| Crystal | Space group | Case | Method | Remark | Result | measured |
|---|---|---|---|---|---|---|
| Fe3Co5B4 | #38 | ε_[010] = +3%, uniaxial | DFT-PBE | - | density of states within about 0.4 eV of the Fermi energy 0.886 states/eV per atom; near-E_F spin polarization -39.92 %; maximum atom-resolved spin moment 2.135 μ_B; strain-induced change in total energy 5.015 meV atom⁻¹; uniaxial stress σ (positive in tension) 6.709 GPa | - |
| Ni2Si | Pnma | - | DFT-r2SCAN | - | density of states within about 0.4 eV of the Fermi energy 0.383 states/eV per atom | - |
| TaW2MoS8 | #25 | - | GFN1-xTB (tight binding) | - | density of states within about 0.4 eV of the Fermi energy 0.280 states/eV per atom | - |
| delta3-MoN | - | [0001]–[1-100] shear strain: +6.75% | DFT-PBEsol | doubtful: the cells may differ in a second way, such as a distortion that only some of them made, so their differences needn't come from the stated change | density of states within about 0.4 eV of the Fermi energy 0.424 states/eV per atom; strain-induced change in total energy 42.10 meV atom⁻¹; shearing stress 19.70 GPa | - |
| RuCo2Ni2Si10 | #107 | external pressure of 8 GPa | DFT-PBEsol | - | density of states within about 0.4 eV of the Fermi energy 0.268 states/eV per atom | - |
| CsCl-type HgMn | Pm-3m | - | revPBE | - | density of states within about 0.4 eV of the Fermi energy 0.572 states/eV per atom; maximum atom-resolved spin moment 3.765 μ_B | ordered moment = 3.7 μB (powder, for Mn, neutron diffraction) |
| CuAl2-type CrSb2 | - | ferromagnetic (100) sheets with alternating magnetization | revTPSS | - | density of states within about 0.4 eV of the Fermi energy 0.755 states/eV per atom; maximum atom-resolved spin moment 2.059 μ_B | CrSb2 (marcasite/loellingite type, Pnnm): ordered moment = 1.94 μB (for Cr, 4 K, neutron diffraction) |
| Mn3GaN | #221 | moments aligned ferromagnetically | DFT-PBEsol | - | density of states within about 0.4 eV of the Fermi energy 0.768 states/eV per atom; near-E_F spin polarization -16.40 %; maximum atom-resolved spin moment 0.871 μ_B | Mn3GaN (cubic, Pm-3m): ordered moment = 2.34 μB (for Mn, 4.2 K) |